With r2SCAN+D3(BJ), we obtain for HgCd2O3 [Cc] a mixing energy relative to HgO and CdO in the C2/c structure of 28.97 meV/atom. With rev-vdW-DF2, we obtain for Hg5CdO6 [P-1] a mixing energy relative to HgO and CdO in the C2/c structure of 14.27 meV/atom.